Computed values

reaction Ru(tmm)(CO)3* + O* → Ru(CO)3* + CH2C(CH2)CH2O* on Ru(0001), tmm: trimethylenemethane by rev-vdW-DF2 (remark: this method missed its lab check; DFT didn't follow the whole path) → activation energy relative to the separately adsorbed reactants 1.81 eV
the reaction Mo((CH3)3CN)2(N(CH3)2)2* + O* → Mo(CH3C(CH2)(CH3)N)((CH3)3CN)(N(CH3)2)2* + OH* on Mo(110) precovered with 9.1 O per nm², 1.75 nm² cell by r2SCAN+rVV10//rev-vdW-DF2 (remark: the same calculation in rev-vdW-DF2 missed its lab check on clean surfaces' barriers; the layer rearranges into a higher form than its reference, and a lower one may exist) → activation energy relative to the separately adsorbed reactants 1.87 eV
*CH$_3$CHC(O)CHCCC + *O → *CH$_2$CHC(O)CHCCC + *OH on Ir(211) by rev-vdW-DF2 (remark: this method missed its lab check) → activation energy relative to the separately adsorbed reactants 1.96 eV
*CH$_3$NC + *O → *CH$_2$NC + *OH on W(110) by RPBE//rev-vdW-DF2 → activation energy relative to the separately adsorbed reactants 1.80 eV
reaction H2O* + O* → 2 OH* on Si-terminated tetragonal MoSi2(112) by r2SCAN+rVV10//rev-vdW-DF2 (remark: the same calculation in rev-vdW-DF2 missed its lab check; a lower minimum lies just before the saddle; the top lies below the separated reactants or products) → activation energy relative to the separately adsorbed reactants -0.31 eV
*CHCHCCHC + *O → *CCHCCHC + *OH on Rh(111) by rev-vdW-DF2 (remark: this method missed its lab check) → activation energy relative to the separately adsorbed reactants 1.69 eV
surface reaction AlH(CH3)2I* + TiI3* → Ti(CH3)I3* + AlH(CH3)I* on the Al-terminated γ-TiAl(110) surface by RPBE//rev-vdW-DF2 (remark: an adsorbate has partly split; may include the slab's own magnetism; only an estimate, as no saddle converged) → activation energy relative to the separately adsorbed reactants 0.31 eV
reaction Ir(Cp)* + H* → Ir* + CpH* on Si-terminated IrSi(011) (axes b < a < c) by r2SCAN+rVV10//rev-vdW-DF2 (remark: the same calculation in rev-vdW-DF2 missed its lab check; only an estimate, as no saddle converged) → activation energy relative to the separately adsorbed reactants 2.76 eV